DFT results

Formula; Symmetry; Theory; Centroid of the occupied Te 5s PDOS (E_F = 0) [eV]; n(Te 5p) per atom summed over filled states; Centroid of the occupied Te 5p PDOS (E_F = 0) [eV]
SnTa2Te4; P2_1/c; r2SCAN+rVV10; -11.84; 4.2; -3.56